DFT results

Q: What does LDA give for W₂MoReS₈ [P6̄m2] (at 1 gigapascals)?
A: The D(E) averaged from about 0.4 eV below to about 0.4 eV above E_F is 0.299 states/eV per atom.

Q: What does LDA give for MgSnV₂O₈ [Amm2]?
A: The cell volume per atom is 11.5 Å³ per atom.

Task: estimate the HSE06 result for Na₄CuPdF₈ [P1̄] ((100) plane strained biaxially by -0.8%).
Answer: magnetization M 0.07 μ_B/atom

Task: estimate the PBEsol+U result for bronze-phase TiO₂.
Answer: reciprocal of the direction-averaged inverse hole effective mass 3.550 mₑ
In the lab, TiO2 (anatase, I41/amd) shows a hole mass of 0.8 m_e (298 K).